According to rev-vdW-DF2, Ca₂AuCu (No. 123) has an atomic volume of 22.8 A^3/atom.